DFT-PBEsol predicts that alpha-quartz SiO2 (under biaxial strain of -2.4% in the (0001) plane) has an E_strained − E_unstrained of 4.642 meV/atom and an avg. in-plane stress (+ = tension) of -2.064 GPa.
GFN1-xTB (tight binding) gives SiGe [P-6m2] (under biaxial strain of -1.2% in the (10-10) plane) an E_strained − E_unstrained of 3.177 meV/atom and an avg. in-plane stress (+ = tension) of -1.827 GPa.
DFT (r2SCAN) gives cuprite (Cu2O) (+1% axial strain in the [001] direction) an E_strained − E_unstrained of 0.571 meV/atom and a uniaxial stress (+ tensile, − compressive) of 0.431 GPa.
WC predicts that Ag [Fm-3m] (under biaxial strain of -2% in the (001) plane) (remark: doubtful) has an E_strained − E_unstrained of 2.941 meV/atom.
DFT-PBE predicts that Na2Te [Fm-3m] (+1.6% axial strain in the [110] direction) has an E_strained − E_unstrained of 1.023 meV/atom and a uniaxial stress (+ tensile, − compressive) of 0.461 GPa.
RPBE predicts that CuAu-ordered GaAlAs2 [P-4m2] (+2.4% biaxial strain in the (110) plane) has an E_strained − E_unstrained of 8.842 meV/atom and an avg. in-plane stress (+ = tension) of 2.303 GPa.
AM05 gives delafossite InAgO2 (under biaxial strain of +2.4% in the (0001) plane) an E_strained − E_unstrained of 9.387 meV/atom and an avg. in-plane stress (+ = tension) of 3.998 GPa.
DFT-PBE gives MgGeN2 [R3m] (under biaxial strain of +1.5% in the (0001) plane) an E_strained − E_unstrained of 5.092 meV/atom and an avg. in-plane stress (+ = tension) of 4.367 GPa.
SevenNet-l3i5+D3(BJ) (machine-learned potential) predicts that tetragonal perovskite TiPbO3 (under biaxial strain of +2% in the (001) plane) has an E_strained − E_unstrained of 4.948 meV/atom and an avg. in-plane stress (+ = tension) of 3.395 GPa.
PET-OMat-S (machine-learned potential) gives Ga3NP2 [I-4m2] (under biaxial strain of +1.5% in the (001) plane) an E_strained − E_unstrained of 3.936 meV/atom and an avg. in-plane stress (+ = tension) of 2.361 GPa.
PET-OMat-S (machine-learned potential) gives tr3-CaSi2 (+2.4% axial strain in the [1-100] direction) an E_strained − E_unstrained of 4.678 meV/atom and a uniaxial stress (+ tensile, − compressive) of 2.651 GPa.
DFT-PBEsol gives rock-salt CaO [Fm-3m] (+3% uniaxial strain along [001]) an E_strained − E_unstrained of 6.748 meV/atom and a uniaxial stress (+ tensile, − compressive) of 5.086 GPa.